Compound; System; Method; Result
the product complex of the gas-phase protolysis NiCp2 + HBr → NiCpBr + CpH; triplet; ωB97X-D3(BJ); "r_H–C (bond formed during the reaction) 1.10 Å; MBO of the H–C bond that forms in the reaction 0.91"
transition state for the gas-phase protolysis reaction Al(C2H5)2(OH) + H2O → Al(C2H5)(OH)2 + C2H6; singlet-state reaction; ωB97X-D3(BJ); "interatomic distance R(H-C) of the incipient bond 1.51 Å; Mayer's bond order for the nascent hydrogen-carbon bond 0.31"
product complex of the gas-phase protolysis Pt(CH2CHCH2)2 + CH3C(O)OH → Pt(CH2CHCH2)(CH3C(O)O) + CH3CHCH2; 2S+1 = 1; ωB97X-D3(BJ); "r_H–C (bond formed during the reaction) 1.10 Å; MBO of the H–C bond that forms in the reaction 0.96"
transition state of the gas-phase silylation Ni(CH2CHCH2)Cp + SiHCl3 → Ni(SiCl3)Cp + CH3CHCH2; via the spin-triplet route; ωB97X-D3(BJ); "interatomic distance R(H-C) of the incipient bond 1.72 Å; Mayer's bond order for the nascent hydrogen-carbon bond 0.25"